Computed values

Formula, Symmetry, Theory, Result
ordered Cu2Zn0.5Cd0.5O4, "F-43m, cubic", SevenNet-l3i5 (machine-learned potential), "speed of sound (shear waves, polycrystal) 2.051 km/s; Debye temperature derived from elastic moduli 309.6 K"
Ga4Al3InAs6Sb2, Cm, DFT-PBEsol, mixing energy relative to Ga2Al2As3Sb and Ga2In2As3Sb in the Cmm2 structure 5.151 meV atom⁻¹